DFT results

(Sr, Ta)-codoped t-ZrO<sub>2</sub> (P42/nmc) with dopants on 6.25% and 12.5% of cation sites, respectively (no applied stress, one SQS realization with cell contents Zr<sub>26</sub>Ta<sub>4</sub>Sr<sub>2</sub>O<sub>64</sub>) was studied in PBEsol (remark: the same calculation in r2SCAN+rVV10 missed its lab check; the tetragonal cell is distorted, and is tetragonal only on average; the atoms moved further after the cell was relaxed, which leaves some stress), where its mean static dielectric constant at fixed strain equals 35.0, its smallest eigenvalue of the static ε<sub>r</sub> tensor at zero strain change equals 20.5, its intermediate principal static dielectric constant (strain-clamped) equals 38.4 and its ε<sub>max</sub>^S (static, largest principal value) equals 46.0. Within HSE06, a Mg–Mg defect pair (Mg<sub>Al</sub>–Mg<sub>Al</sub>) in corundum (Al<sub>2</sub>O<sub>3</sub>) (charge +1, spin 3/2, about C1 symmetry, nucleus: O with 4 Al at 1.87 to 2.03 Å, 3.84 Å from the atom with the most spin) (remark: the ground state is unsure) is found to have an isotropic part of the ¹⁷O hyperfine tensor of -2.81 MHz, a ¹⁷O dipolar hyperfine coupling T (A∥ = a<sub>iso</sub> + 2T) of -4.66 MHz, a ¹⁷O C<sub>Q</sub> of 1.27 MHz, an asymmetry of the EFG tensor of 0.75, a local spin population from Voronoi analysis of 0.079 electrons and a s contribution to the site's PAW-sphere spin magnetisation of 0.002 electrons. Within r2SCAN+rVV10, a shorted capacitor of wurtzite Al0.67Sc0.33N (0001) on Pt(111) and under Ti(0001) (8 cation planes thick, ordered alloy with zigzag chains of the rarer cation, fcc Pt and hcp Ti strained to fit the film, single domain, polarized away from the top interface, planes counted from the interface that the polarization points away from) (remark: not checked against measurements; an electrode reconstructed; an interface reacted) is found to have a DOS at the Fermi level in cation layer 1 of 0.097 per eV per cation, a DOS at the Fermi level in cation layer 2 of 0.0076 per eV per cation, a DOS at the Fermi level in cation layer 3 of 0.00070 per eV per cation, a DOS at the Fermi level in cation layer 4 of 0.00013 per eV per cation, a DOS at the Fermi level in cation layer 5 of 0.00026 per eV per cation and a DOS at the Fermi level in cation layer 6 of 0.00067 per eV per cation. An Ag-on-Si substitution (Ag<sub>Si</sub>) in zinc-blende Si<sub>0.5</sub>Ge<sub>0.5</sub> (an ordered alloy, charge +1, spin 1, about Cs symmetry, nucleus: Si with 4 Ge at 2.40 Å, 10.05 Å from the atom with the most spin, mean of 2 alike) was studied in HSE06 (remark: the isotropic part lacks core polarization), where its weakest principal silicon-29 hyperfine coupling equals -2.17 MHz, its intermediate-magnitude principal value of the ²⁹Si hyperfine tensor equals -2.30 MHz and its ²⁹Si HF tensor principal value A<sub>ii</sub> (largest in magnitude) equals -5.74 MHz. Within PBE0-D3(BJ)//ωB97X-D3(BJ), gaseous Mg(OH)(Me-amd) (name: (N,N'-dimethylacetamidinato)(hydroxo)magnesium) (remark: not checked against measurements) is found to have a vertical ionization potential of 7.69 eV and an adiabatic ionization energy of 7.46 eV. Within ωB97M-V/SMD//B3LYP-D4 with no outer waters, aqueous [VF4(OH)(H2O)]⁻ (octahedral, doublet) is found to have an IAO charge on V of 1.66 e, an average IAO charge per F ligand of -0.60 e, a net IAO charge on the coordinated water molecule of 0.12 e, an IAO charge on the hydroxide ligand of -0.39 e, a highest IAO charge on any H atom of 0.429 e and a spin population on V of 0.98. A Zn atom (neighbours O at 2.01, 2.06, 2.10 and 2.25 Å; H at 1.63 Å; nearest metal Zn at 3.14 Å; 1.63 Å from the defect) at an O vacancy with one H 2.1 Å away (charge -1; as H on metal; the missing O was bonded to 2 In and 2 Zn; the metals nearest to the vacant site are Zn at 1.7 Å, In at 2.0 Å, Zn at 2.3 Å, In at 2.6 Å and Zn at 2.6 Å) in non-crystalline In-Zn oxide of metal composition In:Zn = 1:3 was studied in HSE06 ΔSCF on r2SCAN geometries (remark: not checked against measurements; a learned potential made the glass; it may ionize in a larger cell; metals trap two of the electrons, and in HSE06 such forms are almost never as stable as charge +1; without the cell's charged background, about 0.2 eV higher per unit of positive charge), where its core-electron binding energy shift ΔCEBE of Zn 2p from the Zn mean in the defect-free film equals -0.24 eV. An O atom (bonded to C and Al, and to Cu of the surface; one of 2 alike) of intact adsorbed Al(OMe)3 on adsorbate-free Cu (111) facet (surface coverage 1.14 nm⁻²) was studied in RPBE ΔSCF on r2SCAN+rVV10 geometries (remark: its lab check passed, but had no case like this), where its O 1s core-level binding energy (CLBE, Fermi-level reference, aligned to one measured peak) equals 531.11 eV. Within LDA, wurtzite-structure MgO with 8 of its Mg atoms replaced by Zn, 16 formula units per cell (one special quasirandom structure, stress-free) (remark: not checked against measurements; the wurtzite cell's phonons weren't tested) is found to have a relative energy with respect to the NaCl-type structure of 37.7 meV per formula unit. Ca on Ga's site next to interstitial F in wurtzite GaN (space group P63mc) (charge -2) was studied in r²SCAN (remark: such values missed their lab check), where its initial-state chemical shift of the nitrogen 1s binding energy for one atom 2.1 Å from the centre of the defect, referenced to the perfect lattice equals -1.93 eV, its initial-state N 1s BE shift vs. the perfect crystal (avg. of 2 atoms, 2.2 Å from defect center) equals -2.09 eV, its N 1s binding energy shift from the defect-free crystal in the initial-state approximation, for one atom 3.1 Å from the defect centre (lower value of 2 site types at this distance) equals -1.14 eV, its N 1s BE(defective) − BE(pristine), initial state only, 2-atom mean for the higher-valued of 2 kinds of site at 3.1 Å from the defect centre equals -1.06 eV, its initial-state chemical shift of the nitrogen 1s binding energy for one atom 3.3 Å from the centre of the defect, referenced to the perfect lattice equals -1.76 eV and its initial-state chemical shift of the nitrogen 1s binding energy for one atom 3.6 Å from the centre of the defect, referenced to the perfect lattice equals -0.48 eV. Within RPBE//r2SCAN+rVV10, the etch step (*N)3Si(NH2) + HCl(g) → (*N)2SiCl(NH2) + *NH (HCl breaking the Si-N back bond) on β-Si<sub>3</sub>N<sub>4</sub>(10-10) with NH<sub>2</sub> and NH coverages of 4.5 and 4.5 nm⁻² (in-plane cell area of 1.32 nm²) (remark: r2SCAN+rVV10 missed its lab check on barriers; a higher saddle may lie on the way; the saddle covers only a later part of the step) is found to have a TS energy relative to isolated reactants of 1.23 eV. Within HSE06, a C-on-Se substitution (C<sub>Se</sub>) in paraguanajuatite (Bi<sub>2</sub>Se<sub>3</sub>) (at the 6c position, 3 × Bi at ⟨d⟩ = 2.85 Å) (remark: this charge state isn't settled) is found to have a nearest-neighbour distance d<sub>NN</sub> of C (neighbour: Se), charge +6 of 1.82 Å, a C displacement from the ideal lattice site, charge state +6 of 3.28 Å, a nearest-neighbour distance d<sub>NN</sub> of C (neighbour: Se), charge +5 of 1.85 Å, a C displacement from the ideal lattice site, charge state +5 of 2.60 Å, a nearest-neighbour distance d<sub>NN</sub> of C (neighbour: Se), charge +4 of 1.85 Å and a C displacement from the ideal lattice site, charge state +4 of 2.60 Å. Within HSE06, interstitial C near the interface of nitrided SiO2 on the polar faces of 4H-SiC (1.2 Å into the amorphous SiO2 from interface 1, the Si face, (0001), of 4H-SiC against nitrided SiO2, bonded to 1 C + 1 H at charge +2, bonded to 1 C + 1 H + 2 Si at charge -2) (remark: one site in one model; the defect moves or rebonds away from this site; this method missed its lab check) is found to have a thermodynamic transition level ε(0/-2) relative to the valence band maximum of amorphous SiO<sub>2</sub> of 5.67 eV and a CTL (0/-2) depth below the a-SiO<sub>2</sub> CBM of 1.80 eV. one Fe interstitial in carbon-doped oxide (SiCOH) with one in four bridges being CH<sub>2</sub> (defect charge +2, E<sub>F</sub> at mid-gap, mean over cells (lowest-energy site in each)) was studied in r²SCAN (remark: not checked against measurements; the glass is a bond-switching model), where its dissolution energy relative to bulk Fe equals 4.78 eV and its dissolution energy with respect to a free Fe atom equals 0.15 eV. the reaction Rh(acac)(cod)(g) + 67/2 O3(g) → Rh(s) + 13 CO2(g) + 67/2 O2(g) + 19/2 H2O(g) (acac: acetylacetonate, cod: 1,5-cyclooctadiene) was studied in optB88-vdW//rev-vdW-DF2 (remark: this method missed its lab check, putting depositions too far uphill), where its electronic energy change of the reaction, ΔE equals -114.58 eV, its reaction free energy at 200 °C with each gas at 1 bar equals -129.20 eV, its reaction free energy at 300 °C with each gas at 1 bar equals -132.35 eV and its reaction free energy at 400 °C with each gas at 1 bar equals -135.42 eV. The band of the symmetric Si-Cl stretch of Cl bonded to Si (one mode per cell) at the reacting site after the step O-SiMe3* + Si2Cl6 → O-Si(SiCl3)Cl2* + SiMe3Cl (earlier: SiMe3(NMe2) binds at O-H and loses NMe2 as HNMe2; SiCl3 = trichlorosilyl) on α-cristobalite SiO<sub>2</sub>(101) slab bearing 4.9 single silanols (≡Si-OH) per square nanometer of surface (simulation cell of 1.6 nm²) was studied in PBEsol (remark: such values missed their lab check in r2SCAN+rVV10; the product may have lower forms; less sure, as it couples to atoms that were held), where its wave number (harmonic) equals 461 cm-1. the reaction H2O2* → 2 OH* on Co(0001) was studied in optB88-vdW//rev-vdW-DF2 (remark: not checked against measurements), where its reaction energy with each species adsorbed separately equals -4.03 eV. Within HSE06 on r2SCAN geometries, O_C at an a-type edge threading dislocation in CSi (space group No. 186) (4H stacking, [0001] line with b = 1/3⟨11-20⟩, glide on (1-100), lowest-energy reconstruction found for the core, single defect per 10.1 Å length of dislocation) (remark: the same calculation in r2SCAN missed its lab check in Si; may not be converged with the cell's size; a better reconstructed core would probably bind less) is found to have a dislocation binding energy for a Fermi level 0.97 eV above the valence band maximum, positive if attractive of 3.54 eV and a dislocation binding energy for a Fermi level 1.89 eV above the valence band maximum, positive if attractive of 5.22 eV. Within r²SCAN, B_i at the Σ3 (111)[1-10] STGB in CsCl-type NiAl (solute concentration at the boundary of 1 atom/0.57 nm²) (remark: not checked against measurements; the fracture surfaces are metastable) is found to have a ΔW<sub>sep</sub> per solute atom (Rice-Wang), as-cleaved solute site, negative for embrittlement of -1.09 eV, a Δ(2γ_int), solute left at its as-cleaved site of -0.31 J m-2 and a free surface segregation energy of an interstitial solute relative to bulk NiAl, solute left in place on cleaving (< 0 when bound) of -2.60 eV. Within r2SCAN on r2SCAN+rVV10 geometries, an F atom (bonded to Ga of the surface; F-surface Ga 1.76 Å) of reacted NF3 (split into FN (on As and Ga) and 2 × F (on Ga)) on GaAs(110) (clean surface) (surface coverage 0.74 nm⁻²) (remark: other products may be lower) is found to have an atoms-in-molecules (AIM) charge on F in the ground state of -0.71 e, a F Bader charge (core-hole state, incl. hole charge) of 0.01 e and an increase in the adsorbate's Bader electron population with the core hole (an overestimate of the charge transfer) of 0.29. Within r²SCAN, a Ga atom (neighbours O at 1.87, 1.91 and 1.92 Å; H at 1.55 Å; nearest metal In at 3.01 Å; 1.55 Å from the defect) at an O vacancy with one H 2.3 Å away (charge -1; as H on metal; the missing O was bonded to 1 In and 2 Ga; the metals nearest to the vacant site are Ga at 1.7 Å, In at 1.7 Å, Ga at 2.2 Å, Zn at 3.2 Å and In at 3.2 Å) in amorphous In-Ga-Zn oxide (In:Ga:Zn = 2:1:1) (remark: such values missed their lab check; a learned potential made the glass; it may ionize in a larger cell; metals trap two of the electrons, and in HSE06 such forms are almost never as stable as charge +1) is found to have a C_Q(⁷¹Ga) of -27.7 MHz and an asymmetry η<sub>Q</sub> of the quadrupole coupling tensor of 0.53. Within rev-vdW-DF2//r2SCAN+rVV10, the etch reaction NiO(s) + 2 Htfac(g) → Ni(tfac)2(g) + H2O(g) (tfac = trifluoroacetylacetonate) of bulk solid NiO (space group Fm-3m) (remark: only r2SCAN+rVV10 has a lab check's verdict; another spin state is close in energy) is found to have an overall reaction energy per removed atom of -0.42 eV. Within ωB97X-D3(BJ), the gas-phase protolysis RhCp(CO)2 + CH3SH → Rh(CH3S)(CO)2 + CpH is found to have a first reactant's reacting Rh–C bond length of 2.23 Å, a BO_Mayer(Rh–C) of the reacting bond in reactant 1 of 1.68, an atomic charge of Rh in the first reactant from Hirshfeld population analysis of 0.21 e, an internuclear distance of the reacting H–S bond in the second reactant of 1.34 Å and a BO_Mayer(H–S) of the reacting bond in reactant 2 of 0.98. CH<sub>2</sub>OH* dissociation to CHOH* + H* on the RuAl(110) surface exposing both Al and Ru was studied in rev-vdW-DF2, where its length of the breaking C-H bond in the transition state equals 1.47 Å, its imaginary frequency of the transition state (magnitude, rigid slab) equals 745 cm-1, its q<sub>Bader</sub>(ads) at the TS equals -0.59 e and its zero-point vibrational energy correction to the forward reaction barrier equals -0.09 eV.